Computed values

vdW-DF3-opt1 run on NaAgCaPbCl6 (R3) finished: mixing energy relative to Na2CaPbCl6 and Ag2CaPbCl6 in the R3 structure = 2.464 meV per atom